| crystal | system | theory | remark | result |
|---|---|---|---|---|
| the reaction CH3CH2I* → CH3CHI* + H* on Ru(0001) precovered with 9.8 O per nm² | 1.02 nm² cell | RPBE//rev-vdW-DF2 | not checked against measurements | ΔE_rxn (species adsorbed separately) 1.07 eV |
| the reaction cyclo[C(O)CHCH2CHCHCHCHCH]* → cyclo[C(O)CCH2CHCHCHCHCH]* + H* on Rh(100) | - | r2SCAN+rVV10//rev-vdW-DF2 | not checked against measurements | ΔE_rxn (species adsorbed separately) 0.48 eV |
| reaction Mo((CH3)3CN)2(N(CH3)2)2* → Mo(CH3C(CH2)(CH3)N)((CH3)3CN)(N(CH3)2)2* + H* on Si-terminated Mo3Si(110) | - | RPBE//rev-vdW-DF2 | this method puts whole depositions too far uphill | ΔE_rxn (species adsorbed separately) 0.14 eV |
| α-cristobalite SiO2(101) with 4.9 single silanols per nm² | reaction O-H* + In(NMe2)3 → O-In(NMe2)2* + HNMe2 (first ligand exchange), 1.63 nm² cell | RPBE//r2SCAN+rVV10 | not checked against measurements; other bonds change too | reaction energy after byproduct desorption, relative to the separated reactants -1.44 eV; relative energy of the adsorbed product state before desorption (separated reactants = 0) -1.58 eV; ΔE_des (gaseous product) 0.14 eV |